Calculated properties

monoclinic CuSi2P3 [Cc, No. 9] by r²SCAN → second-order elastic constant C46 -16.6 GPa
orthorhombic Sc-Ag-Al compound ScAgAl2 [Pnma, No. 62] by r²SCAN → second-order elastic constant C11 152 GPa, second-order elastic constant C12 55.2 GPa, second-order elastic constant C13 67.7 GPa, second-order elastic constant C22 166 GPa, second-order elastic constant C23 61.5 GPa, second-order elastic constant C33 166 GPa
rhombohedral magnesium tin selenide (MgSn3Se4) [R-3m, No. 166] by r2SCAN+rVV10 → second-order elastic constant C11 94.2 GPa, second-order elastic constant C12 35.7 GPa, second-order elastic constant C13 44.2 GPa, second-order elastic constant C33 87.9 GPa, second-order elastic constant C44 43.7 GPa, second-order elastic constant C14 -13.4 GPa
triclinic Zn2FeP2O8 [P-1, No. 2] by r2SCAN+U → second-order elastic constant C24 -6.2 GPa, second-order elastic constant C25 -10.4 GPa, second-order elastic constant C26 -4.8 GPa, second-order elastic constant C34 1.7 GPa, second-order elastic constant C35 -1.2 GPa, second-order elastic constant C36 -2.3 GPa